Al2Cu (I4/mmm), -1.2% equibiaxial strain in (001) / r2SCAN meta-GGA / strain component in the direction normal to (001) 0.883 %
quadruple perovskite Ru4Cu3SrO12 / GGA-PBE / ΔH_f -1.06 eV/atom
Al2CoNb (I-4m2) / PET-OMat-S (machine-learned potential) / B_0 144 GPa
Bi2Pb2Te5 (R3m) / rev-vdW-DF2 / atomic volume 35.5 Å^3/atom
Ga5P2As2Sb (R3m), +1.5% equibiaxial strain in (0001) / GGA-PBE / atomic volume 24.3 Å^3/atom
Al3RhRu5Ti3 (P4mm), under uniaxial strain of +3% in the [100] direction / GGA-PBE / density of electronic states g(E) within roughly 0.4 eV on either side of the Fermi level 0.454 states/eV per atom / energy difference ΔE with respect to the unstrained lattice 10.58 meV atom⁻¹ / uniaxial stress (+ tensile, − compressive) 8.046 GPa
AlIn2P3 (P3m1), +2% equibiaxial strain in (11-20) / GGA-PBE / energy difference ΔE with respect to the unstrained lattice 8.051 meV atom⁻¹ / average in-plane normal stress (+ tensile, − compressive) 2.600 GPa
ScSb2CoO6 (C2/c) / r2SCAN meta-GGA / magnetic moment per atom 0.00 Bohr magnetons per atom
Pd3Pt3Fe2 (P4mm) / GGA-PBEsol / ΔH_f -0.13 eV/atom
magnesite (MgCO3) (R-3c), -1.5% equibiaxial strain in (11-20) / GGA-PBE / energy difference ΔE with respect to the unstrained lattice 3.392 meV atom⁻¹ / average in-plane normal stress (+ tensile, − compressive) -3.441 GPa
cubic GeS (Fm-3m) / rev-vdW-DF2 / calculated energy band gap 0.00 eV; vs experimental value: GeS (orthorhombic, Pnma): band gap = 1.74 eV (4.2 K)
TiTaSi2 (Cmmm) / PET-OMat-S (machine-learned potential) / atomic volume 15.4 Å^3/atom
CaMg2AsBi (P3m1) / GGA-PBEsol / B_0 45 GPa
CrVS4 (P-6m2) / DFT-LDA (remark: doubtful: it includes the strain energy of another functional's geometry) / ΔH_f -0.95 eV/atom
Mn2PI (P3m1) / GGA-PBE (remark: not the ground state) / density of electronic states g(E) within roughly 0.2 eV on either side of the Fermi level 0.826 states/eV per atom / average v_F 2.301 10⁵ m/s / spin polarisation near the Fermi level -39.04 % / maximum atom-resolved spin moment 3.821 μ_B
Mg4GeSnO8 (P2/m), with the lattice vectors of Mg4HfSnO8 / r2SCAN meta-GGA / hole eff. mass (directional harmonic avg.) 1.801 m₀